Simulation summary

According to PBEsol on rescaled r2SCAN geometries, Cl at a vacancy trap on the N sublattice of NTa₂ in P3̄1m (most stable of the nonequivalent N vacancy sites) (remark: not checked against measurements; the lowest interstitial has a host atom off its site, which may take a high barrier to reach) has a log10 of the vacancies per host atom needed to trap half of the Cl (100 °C) of -32.6, a log10 of the vacancies per host atom needed to trap half of the Cl (400 °C) of -18.2 and a log10 of the vacancies per host atom needed to trap half of the Cl (800 °C) of -11.5. At the r2SCAN+rVV10 on rescaled r2SCAN geometries level, Cl trapped at a vacancy of Ir in IrAl in Pm-3m (remark: not checked against measurements; the real crystal is probably full of vacancies, unlike this ideal one; the small cell strains the interstitial, raising its energy) shows a log10 of the vacancies per host atom needed to trap half of the Cl (100 °C) of -65.2, a log10 of the vacancies per host atom needed to trap half of the Cl (400 °C) of -36.6 and a log10 of the vacancies per host atom needed to trap half of the Cl (800 °C) of -23.3. According to r2SCAN, Cl at a vacancy trap on the Ti sublattice of Al₃Ti in I4/mmm (remark: not checked against measurements) has a log10 of the vacancies per host atom needed to trap half of the Cl (100 °C) of -45.7, a log10 of the vacancies per host atom needed to trap half of the Cl (400 °C) of -25.8 and a log10 of the vacancies per host atom needed to trap half of the Cl (800 °C) of -16.6. According to r2SCAN, Cl at a vacancy trap on the C sublattice of CTa in Fm3̄m (remark: not checked against measurements; the small cell strains the interstitial, raising its energy) has a log10 of the vacancies per host atom needed to trap half of the Cl (100 °C) of -73.7, a log10 of the vacancies per host atom needed to trap half of the Cl (400 °C) of -40.5 and a log10 of the vacancies per host atom needed to trap half of the Cl (800 °C) of -25.1. At the RPBE on rescaled r2SCAN geometries level, Cl at a vacancy trap on the Si sublattice of Si₂Ti in Fddd (remark: not checked against measurements) shows a log10 of the vacancies per host atom needed to trap half of the Cl (100 °C) of -63.5, a log10 of the vacancies per host atom needed to trap half of the Cl (400 °C) of -35.2 and a log10 of the vacancies per host atom needed to trap half of the Cl (800 °C) of -22.1. According to RPBE on rescaled r2SCAN geometries, one chlorine atom captured by a single vacancy in Cu in Fm3̄m (remark: not checked against measurements; the small cell strains the interstitial, raising its energy) has a log10 of the vacancies per host atom needed to trap half of the Cl (100 °C) of -43.5, a log10 of the vacancies per host atom needed to trap half of the Cl (400 °C) of -24.7 and a log10 of the vacancies per host atom needed to trap half of the Cl (800 °C) of -16.0. At the PBEsol on rescaled r2SCAN geometries level, Cl at a vacancy trap on the Co sublattice of AlCo in Pm3̄m (remark: not checked against measurements; run without spin, though r2SCAN would give the crystal moments; the small cell strains the interstitial, raising its energy) shows a log10 of the vacancies per host atom needed to trap half of the Cl (100 °C) of -51.8, a log10 of the vacancies per host atom needed to trap half of the Cl (400 °C) of -29.2 and a log10 of the vacancies per host atom needed to trap half of the Cl (800 °C) of -18.7. According to RPBE, one chlorine atom captured by a single vacancy in Ni in Fm3̄m (FM) (remark: not checked against measurements) has a log10 of the vacancies per host atom needed to trap half of the Cl (100 °C) of -49.8, a log10 of the vacancies per host atom needed to trap half of the Cl (400 °C) of -28.6 and a log10 of the vacancies per host atom needed to trap half of the Cl (800 °C) of -18.8. At the r2SCAN+rVV10 on rescaled r2SCAN geometries level, Cl at a vacancy trap on the Ta sublattice of NTa in P6̄2m (most stable of the nonequivalent Ta vacancy sites) (remark: not checked against measurements; the small cell strains the interstitial, raising its energy; includes the vacancy's move to another kind of site) shows a log10 of the vacancies per host atom needed to trap half of the Cl (100 °C) of -51.6, a log10 of the vacancies per host atom needed to trap half of the Cl (400 °C) of -28.7 and a log10 of the vacancies per host atom needed to trap half of the Cl (800 °C) of -18.0. According to PBEsol on rescaled r2SCAN geometries, Cl trapped at a vacancy in Ir in Fm-3m (remark: not checked against measurements; the small cell strains the interstitial, raising its energy) has a log10 of the vacancies per host atom needed to trap half of the Cl (100 °C) of -82.4, a log10 of the vacancies per host atom needed to trap half of the Cl (400 °C) of -46.4 and a log10 of the vacancies per host atom needed to trap half of the Cl (800 °C) of -29.8. According to PBEsol on rescaled r2SCAN geometries, Cl at a vacancy trap on the Ni sublattice of NiSi in Pnma (remark: not checked against measurements; the small cell strains the interstitial, raising its energy) has a log10 of the vacancies per host atom needed to trap half of the Cl (100 °C) of -27.8, a log10 of the vacancies per host atom needed to trap half of the Cl (400 °C) of -15.6 and a log10 of the vacancies per host atom needed to trap half of the Cl (800 °C) of -9.9.